Simulation summary

[PBEsol+DMFT at 600 K] orthorhombic VO (Pmmn), double counting: following, kelvin: 600: DMFT magnetic-ion character of the band-edge states (lesser of the two edge values, 0 if there is no gap or a broad band defines it) = 91 %
[PBEsol+DMFT at 600 K with a fixed double counting] HfTiMn4 (Cmc21), double counting: fixed, bands: pbesol, kelvin: 600: DMFT magnetic-ion character of the band-edge states (lesser of the two edge values, 0 if there is no gap or a broad band defines it) = 0.00 %
[PBEsol+DMFT at 600 K] orthorhombic Mg2HfV2O6 (Pnma), double counting: following, bands: pbesol, kelvin: 600: DMFT magnetic-ion character of the band-edge states (lesser of the two edge values, 0 if there is no gap or a broad band defines it) = 41 %
[PBEsol+DMFT at 600 K with a fixed double counting] tetragonal V2CoC2 (I4/mmm), double counting: fixed, bands: pbesol, kelvin: 600: DMFT magnetic-ion character of the band-edge states (lesser of the two edge values, 0 if there is no gap or a broad band defines it) = 0.00 %
[PBEsol+DMFT at 600 K with a fixed double counting] monoclinic LiMgNi2Ti8N12 (C2/m), double counting: fixed, bands: pbesol, kelvin: 600: DMFT magnetic-ion character of the band-edge states (lesser of the two edge values, 0 if there is no gap or a broad band defines it) = 0.00 %
[PBEsol+DMFT at 600 K with a fixed double counting] trigonal YNb3Fe8 (P3m1), double counting: fixed, bands: pbesol, kelvin: 600: DMFT magnetic-ion character of the band-edge states (lesser of the two edge values, 0 if there is no gap or a broad band defines it) = 0.00 %
[r2SCAN+DMFT at 600 K with a fixed double counting] orthorhombic La2Mn4GeSiC2 (Amm2), double counting: fixed, bands: r2scan, kelvin: 600: DMFT magnetic-ion character of the band-edge states (lesser of the two edge values, 0 if there is no gap or a broad band defines it) = 0.00 %
[PBEsol+DMFT at 600 K with a fixed double counting] rhombohedral Sc2In3Ti6S16 (R3m), double counting: fixed, bands: pbesol, kelvin: 600: DMFT magnetic-ion character of the band-edge states (lesser of the two edge values, 0 if there is no gap or a broad band defines it) = 0.00 %
[PBEsol+DMFT at 600 K with a fixed double counting] CoPd5Ge3 (R3m), double counting: fixed, bands: pbesol, kelvin: 600: DMFT magnetic-ion character of the band-edge states (lesser of the two edge values, 0 if there is no gap or a broad band defines it) = 0.00 %
[r2SCAN+DMFT at 600 K with a fixed double counting] NbNi2Pd9 (P-3m1), double counting: fixed, bands: r2scan, kelvin: 600: DMFT magnetic-ion character of the band-edge states (lesser of the two edge values, 0 if there is no gap or a broad band defines it) = 0.00 %
[r2SCAN+DMFT at 600 K with a fixed double counting] Co3GaC (Pm-3m): DMFT magnetic-ion character of the band-edge states (lesser of the two edge values, 0 if there is no gap or a broad band defines it) = 0.00 %, mean long-time local moment on cobalt in dynamical mean-field theory = 0.21 μB
[PBEsol+DMFT at 600 K] monoclinic Li2MgFeO4 (P2/c): DMFT magnetic-ion character of the band-edge states (lesser of the two edge values, 0 if there is no gap or a broad band defines it) = 44 %